Simulation summary

- AlTc4MoSi2 (I4/mcm): r2SCAN crystallographic density D_x 8.64 g/cm^3, cohesive energy 5.80 eV/atom, electronic DOS g(E_F) 0.808 per eV per atom
- cubic perovskite potassium tantalate: r2SCAN crystallographic density D_x 7.01 g/cm^3, E_hull (compound itself excluded from the hull) -87 meV per atom, cohesive energy 6.37 eV/atom; vs expt.: density 7.013 g/cm³ (perovskite type, X-ray cell volume)
- Ba9La2Ti12O36 (P3m1): r2SCAN crystallographic density D_x 5.83 g/cm^3, E_hull (compound itself excluded from the hull) 23 meV per atom, cohesive energy 6.56 eV/atom
- Mn2HF3 (C2/m): r2SCAN+U crystallographic density D_x 3.65 g/cm^3, E_hull (compound itself excluded from the hull) 50 meV per atom
- delafossite RhCuO2: PBEsol crystallographic density D_x 7.15 g/cm^3, E_hull (compound itself excluded from the hull) 20 meV per atom
- Re2WHfN6 (C2221): r2SCAN crystallographic density D_x 12.02 g/cm^3, cohesive energy 6.59 eV/atom
- Cu2Se (P4212): r2SCAN+rVV10 crystallographic density D_x 6.38 g/cm^3, E_hull (compound itself excluded from the hull) 59 meV per atom, cohesive energy 3.75 eV/atom, electronic DOS g(E_F) 0.02 per eV per atom; vs expt.: Cu2Se (cubic C1, Fm-3m): density 6.84 g/cm³; Cu2Se (phase not stated): cohesive energy 3.34 eV per atom (heats of formation)
- BiRbO3 (R-3): r2SCAN crystallographic density D_x 6.19 g/cm^3, E_hull (compound itself excluded from the hull) -56 meV per atom, cohesive energy 3.57 eV/atom
- In14Ag3Rh13 (P4/mmm): r2SCAN crystallographic density D_x 10.79 g/cm^3, E_hull (compound itself excluded from the hull) 17 meV per atom, cohesive energy 4.20 eV/atom, electronic DOS g(E_F) 0.34 per eV per atom
- In2Sb2Te3 (R-3m): rev-vdW-DF2 crystallographic density D_x 6.55 g/cm^3, E_hull (compound itself excluded from the hull) 1 meV per atom, electronic DOS g(E_F) 0.26 per eV per atom
- Nb3Bi (Pm-3n): r2SCAN crystallographic density D_x 10.56 g/cm^3, E_hull (compound itself excluded from the hull) -5 meV per atom, cohesive energy 5.44 eV/atom, electronic DOS g(E_F) 0.31 per eV per atom
- La4O5 (I4/m): PBEsol crystallographic density D_x 6.55 g/cm^3, E_hull (compound itself excluded from the hull) 204 meV per atom, electronic DOS g(E_F) 0.37 per eV per atom